DFT results

* gas-phase dissociative ionization e⁻ + Rh(iPr-amd)(CO) → Rh(iPr-amd) + CO⁺ + 2 e⁻, iPr-amd: N,N'-diisopropylacetamidinato: r²SCAN-D4//ωB97X-D3(BJ) (remark: not checked against measurements; a ground state's spin is unsure) thermochemical threshold energy at 0 K 16.64 eV
* bridged organosilica glass (SiCOH) with 25% CH₂ and 75% O bridges (simulated as Si₃₂C₁₆O₄₈H₃₂), reaction Si-O + HBr → Si-Br + H-O of one molecule with one Si-O bond, one bond chosen as representative, 1.62 Å long, coordination 4 O at the attacked Si and 2 Si at the leaving O, angle at that O 144°: rev-vdW-DF2 on r²SCAN+rVV10 geometries (remark: the same calculation in r2SCAN+rVV10 missed its lab check on reaction energies; the glass is a bond-switching model; the attacked bond doesn't fully break) reaction energy (from the free gas and the empty glass, negative if favourable) 0.86 eV
* IGZO (space group P2/m, monoclinic), Hg substituting for Ga, Ga and Zn arranged in rows, 0 charge state, total spin 1/2, symmetry close to Cs: PBEsol on HSE06 geometries net spin on all the Ga atoms 0.00 electrons, net spin on all the Hg atoms 0.18 electrons, net spin on all the In atoms 0.00 electrons, net spin on all the O atoms 0.79 electrons, net spin on all the Zn atoms 0.03 electrons
* non-crystalline Ga₂O₃, O atom (bonded to 3 Ga; 3.39 Å from the defect) at interstitial H (charge -1; as a hydroxyl; nearest metals Ga at 2.4 Å, Ga at 2.5 Å, Ga at 2.5 Å, Ga at 2.6 Å and Ga at 2.7 Å): r²SCAN (remark: not checked against measurements; a learned potential made the glass; metals trap two of the electrons, and in HSE06 such forms are almost never as stable as charge +1; includes a lasting rearrangement of the glass; without the cell's charged background, about 0.2 eV higher per unit of positive charge; with the core hole its sign may differ) initial-state O 1s binding-energy shift (relative to its element's mean in the defect-free film) 0.01 eV, initial-state O 1s binding-energy shift (relative to the same atom without the defect) 0.01 eV
* LaCl₃ (10-10), reaction La* + 3 Cl* + pyridine(g) → La vacancy + LaCl3(py)(g) (py = pyridine) at a top La atom (originally bonded to 8 Cl), cell area 1.96 nm²: HSE06-D3(BJ)//r²SCAN+rVV10 (remark: not checked against measurements) overall reaction energy per atom removed 3.69 eV
* Al₃Os₂ (space group I4/mmm, tetragonal), Os-rich by 0.2 at.%: RPBE + dilute-defect thermodynamics (remark: the same calculation in r2SCAN missed its lab check on diffusion in compounds; uses lower magnetic states in which it wasn't relaxed) effective activation energy at 300 °C of diffusion by the Al vacancy, formation plus migration (along c) 3.61 eV
* wurtzite beryllium oxide (space group P6₃mc, hexagonal), Sb substituting for Be, charge state +1, free-carrier scattering neglected, defect concentration 1 × 10²⁰ cm⁻³, T = 300 K, RTA: HSE06 (partly with r²SCAN force constants) + T-matrix and Boltzmann transport (remark: the same calculation in r2SCAN missed its lab check on dopants that give free carriers; the defect's scattering is probably a little low) phonon frequency (below which 50% of the heat is carried) 11 THz, phonon mean free path (below which 50% of the heat is carried) 30 nm
* alpha-quartz silica (space group P3₂21, trigonal), Ga substituting for Si neighboring N substituting for O, charge +1, spin 1/2, about C1 symmetry, nucleus: O with 1 Si at 1.60 Å and 1 Ga at 1.77 Å, 2.67 Å from the atom with the most spin: HSE06 isotropic ¹⁷O hyperfine coupling a -6.79 MHz, axial ¹⁷O hyperfine coupling b (A∥ = a + 2b) -1.83 MHz, quadrupole coupling eQVzz/h of ¹⁷O -4.69 MHz, field-gradient asymmetry η 0.70, net spin on the atom (in its Voronoi cell) 0.010 electrons, net s spin on the atom (in its PAW sphere) 0.001 electrons
* (0001)-oriented wurtzite AlN between shorted (111)-oriented aluminum electrodes, 10 cation planes in the film, lattice mismatch taken up by straining the fcc aluminum, sharp-interface monodomain model: r²SCAN+rVV10 (remark: not checked against measurements) mean out-of-plane polar cation-anion offset in the bulk 0.59 Å
* clean (0001) surface of ruthenium, bis(ethylcyclopentadienyl)ruthenium adsorbed, supercell area of 1.01 nm²: r²SCAN+rVV10 (remark: crowded by its periodic images; the adsorbed molecule has a nearly broken bond) molecular adsorption energy (negative if bound) -2.63 eV
* zinc-blende GaP (space group F-43m), interstitial F, charge -1, no free-carrier scattering: PBEsol (partly with r²SCAN force constants) + T-matrix and Boltzmann transport (remark: the same calculation in r2SCAN missed its lab check on dopants that give free carriers; the defect's scattering is probably a little low) threshold defect concentration (lowering the lattice thermal conductivity at 300 K by 10%) 4.8e+18 cm⁻³, threshold defect concentration (lowering the lattice thermal conductivity at 300 K by 50%) 9.3e+19 cm⁻³
* Σ13 (111) twist grain boundary in fcc Cu: r²SCAN (remark: not checked against measurements) work of separation to the crystal's plain, relaxed faces 2.75 J/m², work of cleaving the perfect crystal on the boundary's planes 3.16 J/m²